Computed values

| formula | case | theory | remark | largest harmonic wavenumber from the guest-only partial Hessian (sheet frozen) [cm^-1] | 2nd largest harmonic wavenumber from the guest-only partial Hessian (sheet frozen) [cm^-1] | ω_harm of the guest (3rd highest mode, frozen sheet) [cm^-1] |
|---|---|---|---|---|---|---|
| defect-free freestanding 1H-MoS2 monolayer with one Br atom on it | at the TS for diffusion through the layer | r²SCAN+rVV10 | bonds of the sheet break open; new bonds form within the sheet; the top may be in a higher spin state | 298 | 182 | 113 |